* SrZnAsH (P3m1, no. 156): WC calculated band gap 1.0 eV
* Ta4C2PS (P-6m2, no. 187), lattice parameters set to V4C2PS values: SOGGA11 N(E) within ~0.2 eV of E_F 0.342 states/eV per atom
* VW (Fd-3m, no. 227), under biaxial strain of +0.75% in the (111) plane: r2SCAN+SOC calculated band gap 0.0 eV
* In3N2As (P3m1): DFT (PBEsol) atomic volume 19 Å3/atom
* La5YAu4Zn2 (I4mm, no. 107): DFT-LDA (remark: doubtful: it includes the strain energy of another functional's geometry) E_form -0.6 eV atom⁻¹
* In5AlP6 (P3m1): HSE06 hybrid DFT calculated band gap 1.7 eV
* Rb2CrCl4 (I4/mmm, no. 139): HISS (remark: without LO-TO splitting) ω_max(Γ) 290 1/cm
* PdIn2 (Fm-3m, no. 225): r2SCAN meta-GGA calculated density 8.538 g/cm^3, average distance from each atom to its closest neighbor 2.769 angstrom, lattice parameter along the a axis 6.394 angstrom, Pd-site bond length averaged over the 8 nearest neighbours 2.769 angstrom
* beta-Sn (I41/amd), -1% uniaxial strain along [001]: DFT (PBEsol) (remark: without LO-TO splitting) ω_max(Γ) 131 1/cm; vs lab value: unstrained Sn (β-Sn, I41/amd): highest zone-centre phonon 132.5 cm⁻¹ (Γ5 mode, neutron scattering)
* Re2GaC (P63/mmc, no. 194): PET-OMat-S (machine-learned potential) elastic tensor component C44 31.32 GPa, ν_H 0.437, polycrystalline longitudinal elastic wave velocity v_l 4.296 km s⁻¹, polycrystalline transverse sound velocity 1.441 km s⁻¹, Debye temperature derived from elastic moduli 208.9 K
* ZrPd2Ga (P63/mmc, no. 194): r2SCAN+D3(BJ)-ATM N(E) within ~0.2 eV of E_F 0.572 states/eV per atom
* RaBaSe2 (R-3m, no. 166), lattice parameters set to RaSrSe2 values: SOGGA (remark: without LO-TO splitting) ω_max(Γ) 144 1/cm
* Mg2C (Fm-3m, no. 225), under biaxial strain of +3% in the (001) plane: r2SCAN meta-GGA minimum optical phonon frequency ω_min at the Γ point (imaginary modes negative) 341.8 1/cm, orientationally averaged electronic relative permittivity ε_r,∞ 8.265, long-wavelength index of refraction (isotropic average) 2.875
* GeSi3C3Sn (Cm, no. 8), under biaxial strain of +1% in the (010) plane: PBEsol on HSE06 bands with spin–orbit coupling electron mobility averaged over all directions at room temperature 1877 cm²/(V s), average electron mobility μ_e parallel to the strain plane at room temperature 1986 cm²/(V s), mobility of electrons along the normal to the strained plane at room temperature 1660 cm²/(V s), μ_h (300 K, directional average) 562.1 cm²/(V s), 300 K average hole mobility in the plane of the applied strain 820.0 cm²/(V s)
* TiRuCu2 (P4/mmm, no. 123): MACE-MPA-0 (machine-learned potential) atomic volume 13 Å3/atom
* BaTiF6 (R-3m, no. 166): optB88-vdW atomic volume 15 Å3/atom
* Ta2CoAl3 (R-3m, no. 166): WC K_0 186 GPa
* ScRuNiSn (F-43m, no. 216): PET-OMat-S (machine-learned potential) K_0 146 GPa
* TlO (I4/mmm, no. 139): r2SCAN meta-GGA E_form -0.8 eV atom⁻¹
* hexagonal close-packed Zr: HSE12 N(E) within ~0.4 eV of E_F 0.579 states/eV per atom
* MgGa2Se4 (I-4, no. 82): vdW-DF3-opt2 hole conductivity effective mass (directional harmonic mean) 0.368 m0
* 15R-ZnS (R3m, no. 160), -3% axial strain in the [1-100] direction: optB86b-vdW+U calculated min. direct gap 2.369 eV; vs lab value: unstrained ZnS (β, zincblende, F-43m): band gap 3.84 eV
* Sr4ZnMg (P4/mmm): DFT (PBEsol) (remark: without LO-TO splitting) ω_max(Γ) 169 1/cm
* NbMoSi2 (Imm2, no. 44): PET-OMat-S (machine-learned potential) (remark: without LO-TO splitting) ω_max(Γ) 399 1/cm